Computed values

r²SCAN+SOC gives Pt4Pd4ZnAg (space group C2/m) (remark: doubtful: it includes the strain energy of another functional's geometry) a mixing energy relative to Pt2Pd2Zn and Pt2Pd2Ag in the Immm structure of 1.536 meV per atom.